Computed values

When CdTe (F-43m) is measured, the bulk modulus is 42.4 GPa (zincblende). PBEsol gives cadmium telluride a bulk modulus of 42 GPa.

r2SCAN+D3(BJ) predicts that Hf₃S₄Te₂ (C2/m) has a bulk modulus of 27 GPa.

PBEsol predicts that CaIn₂Ge₂ (P3̄m1) has a bulk modulus of 50 GPa.

HSE06 gives Na₅Ge₂ (R3̄m) a bulk modulus of 21 GPa.

PET-MAD-S 1.6 (machine-learned potential) predicts that HfZr4Ga (P4/mmm) has a bulk modulus of 83 GPa.

PET-MAD-S 1.6+D3(BJ) (machine-learned potential) gives CsKLi₄AsP (Pmm2) a bulk modulus of 22 GPa.

PET-OMat-S (machine-learned potential) gives TaTiHf4Si4 (P4/m) a bulk modulus of 158 GPa.

PET-OMAD-S (machine-learned potential) predicts that TiNb₅Al₂C₄ (P3m1) has a bulk modulus of 174 GPa.

PET-OMAD-S (machine-learned potential) gives NbV₂S₃ (R32) a bulk modulus of 172 GPa.

PBEsol predicts that ScIn₂AlN₄ (R3̄m) has a bulk modulus of 204 GPa.

PBEsol gives ZrTa3Si2 (Fmm2) a bulk modulus of 201 GPa.

PET-MAD-S 1.6 (machine-learned potential) gives Sn2Pt2S7Te (Cm) a bulk modulus of 47 GPa.

PET-MAD-S 1.6 (machine-learned potential) predicts that SrTlGaP₂ (C2/m) has a bulk modulus of 52 GPa.

PBEsol predicts that Ca3Al2GaSi2TaO14 (C2) has a bulk modulus of 109 GPa.

SevenNet-l3i5 (machine-learned potential) gives Ba₃SrAsBiO (Imm2) a bulk modulus of 24 GPa.

PBEsol predicts that HfTa₃CN₃ (P3m1) has a bulk modulus of 332 GPa.

PBEsol gives GeSi₃C₃Sn (R3m) a bulk modulus of 141 GPa.

PET-OMAD-S (machine-learned potential) predicts that CuAgCdSnSSe3 (P1) has a bulk modulus of 57 GPa.

PBEsol predicts that Ni₃CuAl₄ (P4/mmm) has a bulk modulus of 162 GPa.

PBEsol predicts that Nb₃MoV₈ (P4̄m2) has a bulk modulus of 208 GPa.

PBEsol gives Mn₂PtNi₉ (P3̄m1) a bulk modulus of 208 GPa.

PBEsol predicts that Nb2S5 (C2/m) has a bulk modulus of 31 GPa.

PET-OMat-S (machine-learned potential) gives Na2Zn2PAs (P-6m2) a bulk modulus of 36 GPa.

EAM (force field) gives PtCu₂Al (I4̄m2) a bulk modulus of 128 GPa.